The (110) surface of Zr4TiN5 (I4/m) (20.1 Å film) was studied in MACE-MPA-0 (machine-learned potential), where its γ_surf equals 2.07 J/m2.
an Au3Cu(11-20) slab (R-3m) (8.5 Å film) was studied in EAM (force field), where its γ_surf equals 1.24 J/m2.
Within r2SCAN, an Ag5Cu4(10-10) slab (P31m) (16.5 Å film) is found to have a γ_surf of 1.13 J/m2.
a Pd5Ag(010) slab (Cmmm) (5.9 Å film) was studied in PET-OMat-S (machine-learned potential), where its γ_surf equals 1.50 J/m2.